With r²SCAN, we obtain for Al substituting for Zn in BaYZn2Ge2 (P63/mmc) (1 in 12) a density of states within about 0.4 eV of the Fermi energy of 0.467 states/eV per atom. Calculations on a neutral O interstitial in Sr2Ir3AgGa4 (P-4m2) (30-atom cell) with r2SCAN+D3(BJ) yield a density of states within about 0.4 eV of the Fermi energy of 0.414 states/eV per atom. With LDA, we obtain for rhombohedral copper rhodium iodide (Cu2RhI6) (R-3, No. 148) a density of states within about 0.4 eV of the Fermi energy of 0.823 states/eV per atom. With WC, we obtain for cubic indium telluride (In3Te4) (P-43m, No. 215) a density of states within about 0.4 eV of the Fermi energy of 0.530 states/eV per atom. Calculations on In substituting for Nb (InNb) in β-CNb2 (1 in 18) with HSE yield a density of states within about 0.4 eV of the Fermi energy of 0.333 states/eV per atom. With LDA, we obtain for a neutral He interstitial (He_{i}) in hexagonal Y3NiZn2Al3 intermetallic (P-62m, No. 189) (27-atom cell) a density of states within about 0.4 eV of the Fermi energy of 0.614 states/eV per atom. Calculations on a neutral Hf-on-Al antisite (HfAl) in cubic HfFe4Al intermetallic (F-43m, No. 216) (24-atom cell) with r²SCAN yield a density of states within about 0.4 eV of the Fermi energy of 0.624 states/eV per atom, a spin polarization near the Fermi level of -9.71 %, a total magnetization of the cell of 29.23 μ_B and a largest single-site spin moment (m_max) of 2.263 μ_B. Calculations on a neutral C interstitial in ZrPd2P2 (P-3m1) (30-atom cell) with r2SCAN+SOC yield a density of states within about 0.4 eV of the Fermi energy of 0.502 states/eV per atom. Calculations on tetragonal TaW2 intermetallic (I4/mmm, No. 139) with r2SCAN+SOC yield a density of states within about 0.4 eV of the Fermi energy of 0.433 states/eV per atom. With HSE, we obtain for a neutral Ta-on-Hf antisite (TaHf) (site 3 of 3) in trigonal hafnium zirconium tantalum nitride (Hf3Zr2TaN6) (P3m1, No. 156) (48-atom cell) a density of states within about 0.4 eV of the Fermi energy of 0.216 states/eV per atom. With r²SCAN, we obtain for a neutral Si-site vacancy (VSi) in orthorhombic yttrium platinum silicide (Y2PtSi) (Amm2, No. 38) (24-atom cell) a density of states within about 0.4 eV of the Fermi energy of 0.508 states/eV per atom. With HSE, we obtain for Zn substituting for Pt (ZnPt) in skutterudite BaGe12Pt4 (1 in 8) a density of states within about 0.4 eV of the Fermi energy of 0.395 states/eV per atom.